Calculated properties

* gas-phase ion-pair formation e⁻ + SnMe(NH2) → Sn(NH2)⁺ + CH3⁻ + e⁻: PBE0-D3(BJ)//ωB97X-D3(BJ) (remark: not checked against measurements) thermodynamic energy threshold E_thr at 0 K 9.11 eV
* process e⁻ + Ru(C4H6)(CO) → Ru(C4H6)⁻ + CO (DEA, gas phase), ligand: butadiene: B2GP-PLYP-D3(BJ)//ωB97X-D3(BJ) (remark: not checked against measurements) thermodynamic energy threshold E_thr at 0 K 2.11 eV
* the gas-phase ion-pair formation e⁻ + Si(NEt2)(OMe)3 → Si(NEt2)(OMe)2⁺ + OCH3⁻ + e⁻: PBE0-D3(BJ)//ωB97X-D3(BJ) (remark: not checked against measurements) thermodynamic energy threshold E_thr at 0 K 9.16 eV
* electron-induced heterolysis ScCl2(SH) → ScCl2⁺ + SH⁻ in the gas phase: CCSD(T)//ωB97X-D3(BJ) (remark: not checked against measurements) thermodynamic energy threshold E_thr at 0 K 8.91 eV
* dissociative electron attachment to gas-phase ZnFBr yielding ZnBr⁻ + F: PBE0-D3(BJ)//ωB97X-D3(BJ) (remark: not checked against measurements) thermodynamic energy threshold E_thr at 0 K 2.81 eV
* the gas-phase ion-pair formation e⁻ + GaMe2(OMe) → GaMe(OMe)⁺ + CH3⁻ + e⁻: PBE0-D3(BJ)//ωB97X-D3(BJ) (remark: not checked against measurements) thermodynamic energy threshold E_thr at 0 K 9.75 eV
* electron-induced heterolysis InH(OH) → InH⁺ + OH⁻ in the gas phase: PBE0-D3(BJ)//ωB97X-D3(BJ) (remark: not checked against measurements) thermodynamic energy threshold E_thr at 0 K 8.74 eV
* the gas-phase dissociative ionization e⁻ + TaF2 → TaF⁺ + F + 2 e⁻: CCSD(T)//ωB97X-D3(BJ) (remark: not checked against measurements; a ground state's spin is unsure) thermodynamic energy threshold E_thr at 0 K 14.17 eV
* electron-impact fragmentation of Si(O)H2 gas into a rearranged Si(O)H⁺ cation and the atomic anion H⁻: PBE0-D3(BJ)//ωB97X-D3(BJ) (remark: not checked against measurements) thermodynamic energy threshold E_thr at 0 K 9.13 eV
* dissociative attachment of a free electron to an isolated TaI molecule producing Ta and I⁻: ωB97M-V//ωB97X-D3(BJ) (remark: not checked against measurements; includes a large, rough spin-orbit shift; a ground state's spin is unsure; an atom's spin-orbit lowering may be too small) thermodynamic energy threshold E_thr at 0 K -0.75 eV
* gas-phase dissociative electron attachment e⁻ + MoF5(NHMe) → MoF5⁻ + NHMe: ωB97M-V//ωB97X-D3(BJ) (remark: not checked against measurements; far from the other functionals) thermodynamic energy threshold E_thr at 0 K -1.37 eV
* gas-phase electron-impact dissociative ionization e + RuF(NH2) → RuF⁺ + NH2 + 2e: CCSD(T)//ωB97X-D3(BJ) (remark: not checked against measurements) thermodynamic energy threshold E_thr at 0 K 11.64 eV
* the gas-phase dissociative electron attachment e⁻ + Zr(NH2)(NMe2) → Zr(NMe2) + NH2⁻: CCSD(T)//ωB97X-D3(BJ) (remark: not checked against measurements; a ground state's spin is unsure) thermodynamic energy threshold E_thr at 0 K 3.48 eV
* gas-phase electron-impact dissociative ionization VOCl + e⁻ → O⁺ + VCl + 2e⁻: B2GP-PLYP-D3(BJ)//ωB97X-D3(BJ) (remark: not checked against measurements) thermodynamic energy threshold E_thr at 0 K 20.34 eV
* process e⁻ + Si(NCO)4 → Si(NCO)3⁻ + NCO (DEA, gas phase): ωB97M-V//ωB97X-D3(BJ) (remark: not checked against measurements) thermodynamic energy threshold E_thr at 0 K 2.43 eV
* gas-phase ion-pair formation e⁻ + Si(O)Me2 → SiMe2⁺ + O⁻ + e⁻: r2SCAN-D4//ωB97X-D3(BJ) (remark: not checked against measurements) thermodynamic energy threshold E_thr at 0 K 12.74 eV